rev-vdW-DF2 gives the decomposition of surface-bound CH3CHCHC(CH3)O to surface-bound CH3CCHC(CH3)O and hydrogen adatom on Mo(110) (remark: this method missed its lab check) a reaction barrier measured from the adsorbed reactant of 0.31 eV and a transition-state energy relative to the gas-phase reactant of -2.75 eV.

r2SCAN+rVV10//rev-vdW-DF2 gives CHOH* → HCO* + H* on Al/Ni-terminated NiAl(110) (remark: the same calculation in rev-vdW-DF2 missed its lab check) a reaction barrier measured from the adsorbed reactant of 0.67 eV.

optB88-vdW//rev-vdW-DF2 predicts that the decomposition of surface-bound CH3NHCH to surface-bound CH3NHC and hydrogen adatom on Cu(111) (remark: the same calculation in rev-vdW-DF2 missed its lab check) has a reaction barrier measured from the adsorbed reactant of 0.83 eV.

r2SCAN+rVV10//rev-vdW-DF2 gives scission of SiF3CH3* into SiF2CH3* and F* on the (100) face of the δ phase of Ni2Si terminated by Ni (axes b < a < c) (remark: the same calculation in rev-vdW-DF2 missed its lab check; the saddle is mainly another motion than the bond's breaking) a reaction barrier measured from the adsorbed reactant of 1.15 eV and a transition-state energy relative to the gas-phase reactant of 0.54 eV.

r2SCAN+rVV10//rev-vdW-DF2 gives the elementary step CNC* + * → CN* + C* on Ni(111) (remark: the same calculation in rev-vdW-DF2 missed its lab check) a reaction barrier measured from the adsorbed reactant of 0.59 eV.

RPBE//rev-vdW-DF2 predicts that the reaction CH3CH2CH2C* → CH3CH2CHC* + H* on Ru(10-11) has a reaction barrier measured from the adsorbed reactant of 0.55 eV.

optB88-vdW//rev-vdW-DF2 gives the reaction SiHF3* → SiHF2* + F* on Ni/Si-terminated NiSi(010) (axes b < a < c) (remark: the same calculation in rev-vdW-DF2 missed its lab check; the saddle has no imaginary mode on a rigid slab) a reaction barrier measured from the adsorbed reactant of 0.25 eV and a transition-state energy relative to the gas-phase reactant of -0.15 eV.

r2SCAN+rVV10//rev-vdW-DF2 gives the reaction Ta(cyclo[CCHCHCHCH])* → Ta* + cyclo[CCHCHCHCH]* on N-terminated ε-TaN(10-11) (remark: the same calculation in rev-vdW-DF2 missed its lab check; a much lower path may exist) a reaction barrier measured from the adsorbed reactant of 2.64 eV.

optB88-vdW//rev-vdW-DF2 gives RhI2* → RhI* + I* on Al/Rh-terminated RhAl(110) (remark: the same calculation in rev-vdW-DF2 missed its lab check) a reaction barrier measured from the adsorbed reactant of 0.49 eV.

optB88-vdW//rev-vdW-DF2 predicts that the reaction Al(C2H5)2(hfac)* → Al(C2H5)(hfac)* + C2H5* on Al-terminated θ-CuAl2(001) (hfac: hexafluoroacetylacetonate) (remark: the same calculation in rev-vdW-DF2 missed its lab check; the barrier may be too low, as DFT didn't follow the whole path) has a reaction barrier measured from the adsorbed reactant of 0.52 eV and a transition-state energy relative to the gas-phase reactant of -2.30 eV.

RPBE//rev-vdW-DF2 predicts that the reaction SiI2OCH(CH3)2* → CH3CH(CH3)O* + SiI2* on Si-terminated C54-TiSi2(111) has a reaction barrier measured from the adsorbed reactant of 0.40 eV.

r2SCAN+rVV10//rev-vdW-DF2 predicts that the surface reaction Mo(NH3)F2(ads) → Mo(NH3)F(ads) + F(ads) on the Mo/N-terminated (001) plane of β-Mo2N (remark: the same calculation in rev-vdW-DF2 missed its lab check) has a reaction barrier measured from the adsorbed reactant of 0.84 eV.